Computed values

With SG4, we obtain for Ba2IrO4 [I4/mmm] a DOS near EF (about ±0.2 eV) of 0.523 states/eV per atom.

Calculations on Sr2Bi2O7 [Imma] (ε_biax = +1% in the (010) plane, all other strains zero) with M08-SO yield a theoretical min. direct gap of 4.127 eV.

Calculations on LaCuSi [P-6m2] (on the lattice of LaZnSi) with PBEsol yield a DOS near EF (about ±0.2 eV) of 0.845 states/eV per atom, a mean Fermi velocity ⟨vF⟩ of 2.482 10⁵ m/s, a largest local spin magnetic moment μ_spin of 0.000 μ_B, a free-carrier plasma energy averaged over all directions of 2.975 eV, a ħω_p,ab of 3.366 eV and an unscreened plasma frequency along c of 1.972 eV.

With PBEsol, we obtain for Fe2Pd3Zn [P4/mmm] a bulk modulus B of 184 GPa.